Calculated properties

PET-MAD-S 1.6 (machine-learned potential) gives SnGe8C (R3m, no. 160) an elastic constant C44 of 35.22 GPa, a Poisson's ratio (Hill average) of 0.261, a Vickers hardness (empirical estimate) of 5.760 GPa, a longitudinal speed of sound in a polycrystal of 4.669 km/s, a transverse speed of sound in a polycrystal of 2.654 km/s and an elastic Debye temperature of 314.3 K.